Hf2TeSe3 in Cm | RPA@r2SCAN | formation energy from the elements: -1.34 eV/atom
ZrV2S3Se3 in P3m1 | vdW-DF | net magnetization: 0.24 μB/atom
BaLu2O4 in Fd-3m | HSE06 hybrid DFT | formation energy from the elements: -3.37 eV/atom
HfPdZn2 in P4/mmm | HSE06 hybrid DFT | single-crystal elastic constant C44: 62.91 GPa